We ran DFT (PBEsol) on anatase-type TiO2 with 1 Zn on the Ti sublattice and 1 Zn in interstitial positions per 16 formula units (lowest-energy config. found, stress = 0, SG Pm, ideal anatase axes a ≤ b) (remark: the same calculation in r2SCAN+rVV10 missed its lab check; functionals give different space groups; the cell is polar, so this may be a frozen ferroelectric's response) and found that its soft-mode frequency along a is 47 cm-1, its soft-mode frequency along b is 63 cm-1, its soft-mode frequency along c is 312 cm-1, its soft-mode share of the ionic permittivity along a is 0.43, its soft-mode share of the ionic permittivity along b is 0.13 and its soft-mode share of the ionic permittivity along c is 0.23.

We ran DFT (PBEsol) on CaO:Be (rock salt, 2 Be_Ca in 16 f.u.) (one stress-free SQS supercell, P-1 symmetry, a_pc ≤ b_pc ≤ c_pc) (remark: the same calculation in r2SCAN+rVV10 missed its lab check) and found that its soft-mode frequency along a is 267 cm-1, its soft-mode frequency along b is 255 cm-1, its soft-mode frequency along c is 255 cm-1, its soft-mode share of the ionic permittivity along a is 0.10, its soft-mode share of the ionic permittivity along b is 0.17 and its soft-mode share of the ionic permittivity along c is 0.12.

When the perovskite polymorph of LaLuO3 ((110) thin film at a biaxial misfit strain of +2%, Pnma symmetry, a ≤ b in pseudocubic notation) is calculated with DFT (LDA) (remark: the same calculation in r2SCAN+rVV10 missed its lab check; r2SCAN+rVV10 missed a lab check of how strain shifts anatase's soft mode), the soft-mode frequency along a is 132 cm-1, the soft-mode frequency along b is 132 cm-1, the soft-mode frequency along c is 90 cm-1, the soft-mode share of the ionic permittivity along a is 0.22, the soft-mode share of the ionic permittivity along b is 0.22 and the soft-mode share of the ionic permittivity along c is 0.34.

When BaZrO3 perovskite (1 Mg_Zr + 1 O vacancy per 8 f.u.) (zero-stress geometry with Cm symmetry, lowest-energy atomic arrangement found, axes chosen so that a_pc ≤ b_pc ≤ c_pc) is calculated with DFT (PBEsol) (remark: the same calculation in r2SCAN+rVV10 missed its lab check; functionals disagree on whether it's polar; the cell is polar, so this may be a frozen ferroelectric's response), the soft-mode frequency along a is 203 cm-1, the soft-mode frequency along b is 203 cm-1, the soft-mode frequency along c is 81 cm-1, the soft-mode share of the ionic permittivity along a is 0.08, the soft-mode share of the ionic permittivity along b is 0.08 and the soft-mode share of the ionic permittivity along c is 0.19.

We ran DFT (PBEsol) on indium-doped TiO2 anatase with interstitial hydrogen (1 In in place of Ti and 1 H_int in 16 formula units) (lowest-energy config. found, stress = 0, SG Pm, ideal anatase axes a ≤ b) (remark: the same calculation in r2SCAN+rVV10 missed its lab check; the cell is polar, so this may be a frozen ferroelectric's response) and found that its soft-mode frequency along a is 52 cm-1, its soft-mode frequency along b is 224 cm-1, its soft-mode frequency along c is 297 cm-1, its soft-mode share of the ionic permittivity along a is 0.25, its soft-mode share of the ionic permittivity along b is 0.38 and its soft-mode share of the ionic permittivity along c is 0.20.

We ran r2SCAN+rVV10 on perovskite BaTiO3 with 1 Zn for Ti and 2 Nb for Ti in 8 formula units (lowest arrangement found, stress-free, space group Cm, pseudocubic axes a ≤ b ≤ c) (remark: this method missed its lab check; the cell is polar, so this may be a frozen ferroelectric's response) and found that its soft-mode frequency along a is 94 cm-1, its soft-mode frequency along b is 135 cm-1, its soft-mode frequency along c is 135 cm-1, its soft-mode share of the ionic permittivity along a is 0.69, its soft-mode share of the ionic permittivity along b is 0.12 and its soft-mode share of the ionic permittivity along c is 0.12.

We ran DFT (LDA) on Pb-doped BaTiO3 perovskite (2 Pb replacing Ba per 8 f.u.) (solid solution modeled by a single SQS, zero applied stress, Cm space group, a ≤ b ≤ c in pseudocubic notation) (remark: the same calculation in r2SCAN+rVV10 missed its lab check; the cell is polar, so this may be a frozen ferroelectric's response) and found that its soft-mode frequency along a is 49 cm-1, its soft-mode frequency along b is 49 cm-1, its soft-mode frequency along c is 49 cm-1, its soft-mode share of the ionic permittivity along a is 0.14, its soft-mode share of the ionic permittivity along b is 0.14 and its soft-mode share of the ionic permittivity along c is 0.39.

When anatase TiO2 co-doped with 1 Zn and 2 Ta on Ti sites per 16 formula units (energetically most favorable arrangement found, stress-free (P-4m2), referred to the ideal anatase cell with a ≤ b) is calculated with r2SCAN+rVV10 (remark: this method missed its lab check), the soft-mode frequency along a is 102 cm-1, the soft-mode frequency along b is 102 cm-1, the soft-mode frequency along c is 325 cm-1, the soft-mode share of the ionic permittivity along a is 0.10, the soft-mode share of the ionic permittivity along b is 0.10 and the soft-mode share of the ionic permittivity along c is 0.34.